{"compound": "Ca2CoAlO5", "space_group": "P1", "method": "r²SCAN+U", "m*h,b [mₑ]": 0.54, "hole effective mass at 5° from the normal to the ab plane [mₑ]": 3.5, "mh* (5° from a) [mₑ]": 6.6}
{"compound": "V5Cr4Ni", "space_group": "P4/mmm", "method": "r2SCAN", "absorptive part of the interband relative permittivity at 3 eV": 31, "absorptive part of the interband relative permittivity at 5 eV": 9.3}
{"compound": "BaAgAuF6", "space_group": "C2", "method": "HSE06", "calculated min. direct gap [eV]": 2.01, "calculated band gap including spin-orbit coupling [eV]": 1.92, "calculated Eg^dir (with SOC) [eV]": 2.07}
{"compound": "SmCo2Si2", "space_group": "I4/mmm", "method": "r2SCAN", "width of the energy range where the principal components of Re ε differ in sign [eV]": 0.00, "interband ε2 averaged over 800–2500 nm": 29}